{"formula": "HgCdSTe", "sg": "P3m1", "xc": "DFT-PBEsol", "incompressibility [GPa]": 48}
{"formula": "HfMoCu", "sg": "P4/nmm", "xc": "AM05", "volume per atom [Å^3/atom]": 15.7}
{"formula": "Cd4SSeTe2", "sg": "R3m", "case": "(0001) biaxial strain, ε = +1%", "xc": "Stillinger-Weber (force field)", "volume per atom [Å^3/atom]": 30.3}
{"formula": "PdCu2Sn2", "sg": "P-6m2", "xc": "PET-MAD-S 1.6 (machine-learned potential)", "enthalpy of formation [eV atom⁻¹]": -0.11}
{"formula": "ScPt2Sn", "sg": "P4/mmm", "xc": "AM05", "enthalpy of formation [eV atom⁻¹]": -0.83}
{"formula": "Mg5Au3", "sg": "Cmmm", "xc": "rev-vdW-DF2", "remark": "doubtful: it includes the strain energy of another functional's geometry", "enthalpy of formation [eV atom⁻¹]": -0.51}
{"formula": "KNaCdSn", "sg": "F-43m", "xc": "DFT-r2SCAN", "electronic DOS in a window of about ±0.2 eV centered on the Fermi energy [states/eV per atom]": 0.076}
{"formula": "CaHfN2", "sg": "P4/nmm", "xc": "mBEEF", "volume per atom [Å^3/atom]": 15.6}
{"formula": "Hf3Sn", "sg": "Pm-3n", "case": "lattice fixed to that of Nb3Sn", "xc": "MS2", "electronic DOS in a window of about ±0.2 eV centered on the Fermi energy [states/eV per atom]": 1.053}
{"formula": "LuIn2Al", "sg": "P4/mmm", "xc": "DFT-PBEsol", "electron-phonon resistivity at 300 K [μΩ·cm]": 11.3}
{"formula": "chalcopyrite MgGeAs2", "case": "pressure: 1.5 GPa", "xc": "DFT-HSE06", "volume per atom [Å^3/atom]": 24.1}
{"formula": "BaSrNF", "sg": "R3m", "xc": "DFT-HSE06", "enthalpy of formation [eV atom⁻¹]": -1.85}